crystal	symmetry	system	functional	remark	result
ordered PtS0.75Se1.25	-	Bi substituting for Pt (BiPt) (site 4 of 4) in a sheet, 12.5% Bi	DFT-HSE06	doubtful: a missing or small moment may come from starting with too little spin, or none	WF 5.14 eV
monoclinic TiWSi4	C2/m	(100) face, 13.6 Å film	DFT-PBEsol	-	E_surf 1.39 J/m^2
tetragonal CdSnS2	P4/mmm	neutral Cd self-interstitial (Cd_i), 32-atom cell	DFT (LDA)	-	electronic density of states near the Fermi level (within about 0.4 eV) 0.200 states/eV per atom
PbN3Br	Pnma	O substituting for N (site 3 of 3), 1 in 24	DFT-r2SCAN	-	ΔE_sub 0.50 eV
Ti5V7	P-3m1	-	PET-OMat-S (machine-learned potential)	without LO-TO splitting	highest optical phonon frequency at Γ 311 cm⁻¹
cubic Fr2PdBr6	Fm-3m	Co substituting for Pd (CoPd), 1 in 4	r2SCAN+rVV10	doubtful	largest local spin magnetic moment μ_spin 0.470 Bohr magnetons
tetragonal BaPtGa	P4/nmm	-	DFT-PBEsol	-	electronic density of states near the Fermi level (within about 0.2 eV) 0.689 states/eV per atom
monoclinic ordered SnSe1.5Te0.5	Pm	Al substituting for Sn (AlSn) (next to 5 Se and 1 Te), 1 in 8	r2SCAN+D3(BJ)	-	a-axis length 6.453 angstrom; lattice constant b 3.795 angstrom; unit-cell parameter c 6.734 angstrom; mean distance between the dopant and its 6 nearest neighbours 2.635 angstrom; ΔV_atom/V_atom -1.649 %
triclinic RbAuHgS2	P-1	N substituting for S (NS), 1 in 12	DFT-r2SCAN	-	net spin magnetisation per cell 1 Bohr magnetons; largest local spin magnetic moment μ_spin 0.594 Bohr magnetons
monoclinic KIBr	C2/m	-	DFT-PBEsol	doubtful	direction-averaged hole mass m_h (harmonic mean) 1.852 m₀
rhombohedral Fe2CoNi2	R-3m	-	BEEF-vdW	-	magnetic moment 1.61 μ_B/atom
trigonal SrYAu2Zn2	P-3m1	-	DFT-PBEsol	-	enthalpy of formation -0.62 eV/atom
MnCl2Br2	P-1	-	mTASK	-	largest local spin magnetic moment μ_spin 3.638 Bohr magnetons
orthorhombic TiPt5	Cmmm	(100) face, 3.9 Å film	HISS	-	theoretical E_gap 0.00 eV
LaCuAuGe2	I-4m2	neutral La interstitial, 25-atom cell	DFT-r2SCAN	-	displacement d_max of the most displaced host atom 2.580 angstrom
Sc2RhGa8	Cmmm	-	r2SCAN+SOC	-	electronic density of states near the Fermi level (within about 0.4 eV) 0.303 states/eV per atom
tetragonal Cs3Ag2Cl3Br2	I4/mmm	(100) face, 5.1 Å film	BEEF-vdW	-	electron affinity 2.85 eV
trigonal Cs2MoF6	P-3m1	K substituting for Cs (KCs), 1 in 6	DFT-HSE06	doubtful: the cells may differ in a second way, such as a distortion that only some of them made, so their differences needn't come from the stated change	ΔE_sub 0.10 eV
tetragonal Ge13C	I-4m2	neutral Ge-site vacancy (VGe) (site 2 of 7), 28-atom cell, C-rich	MACE-MPA-0 (machine-learned potential)	-	E_form 1.89 eV
In3GaAs4	Amm2	Ge substituting for In (site 2 of 4), 1 in 12	SevenNet-0 (machine-learned potential)	-	ΔE_sub 0.51 eV
Mg3In2Ga	Cmmm	(010) surface, 6.8 Å film	DFT-HSE06	doubtful: it includes the strain energy of another functional's geometry	E_surf 0.68 J/m^2
tetragonal ordered EuRhAl4Si0.5Ge1.5	I4mm	-	DFT-PBEsol	-	density 5.590 g cm⁻³; mean nearest-neighbor separation 2.560 angstrom; a-axis length 5.899 angstrom; unit-cell parameter c 16.59 angstrom; mean bond length at the Si site for 5-fold coordination 2.543 angstrom; mean bond length at the Ge site for 5-fold coordination 2.577 angstrom
rhombohedral Cu3VSe3S	R3m	-	MACE-MPA-0+D3(BJ) (machine-learned potential)	-	K_0 43 GPa
hexagonal BaCuSn	P-6m2	Ni substituting for Cu (NiCu), 1 in 8	DFT (LDA)	doubtful: it includes the strain energy of another functional's geometry	ΔE_sub 0.17 eV
monoclinic Ta4Nb2C5	C2/m	-	DFT-PBEsol	-	θ_D from elastic constants 558.7 K
monoclinic Ga6NSbP2As2	Pm	-	DFT-PBEsol	-	volume per atom 20.5 Å³/atom
La2Pt3PdSn2	P3m1	(11-20) surface, 9.2 Å film	DFT-PBEsol	-	electronic density of states near the Fermi level (within about 0.2 eV) 0.567 states/eV per atom
tetragonal HfCu2	I4/mmm	(110) face, 4.6 Å film	DFT-r2SCAN	-	WF 4.33 eV
Ta3TiC4	-	(11-20) film, about 8 Å thick ({110} on the underlying cubic axes), with W for the outermost Ta	PBEsol+DMFT	-	largest persistent d-electron local moment in the paramagnet 0.135 Bohr magnetons; largest equal-time local magnetic moment of any d shell 1.535 Bohr magnetons; quasiparticle mass enhancement 1.028
NdTe	-	slab model of the (001) surface, about 10 Å thick, with Mn for the outermost Nd	DFT-PBEsol	doubtful	electronic density of states near the Fermi level (within about 0.2 eV) 1.476 states/eV per atom; spin polarization ratio near the Fermi energy 50.55 %
monoclinic Co2Ni3Cu2	Cm	-	DFT-PBEsol	-	density 9.385 g cm⁻³; mean nearest-neighbor separation 2.430 angstrom; a-axis length 10.74 angstrom; lattice constant b 2.463 angstrom; unit-cell parameter c 6.073 angstrom; interaxial angle β in the conventional cell 111.9 degrees
rhombohedral CaZnAsCl	R-3m	-	PET-OMAD-S+D3(BJ) (machine-learned potential)	-	volume per atom 21.6 Å³/atom